r2SCAN run on tetragonal MgTi₂Pd₉ in P4/mmm, #123, neutral palladium-site vacancy (site 3 of 4), 48-atom cell, from the pure elements finished: formation energy = 1.85 eV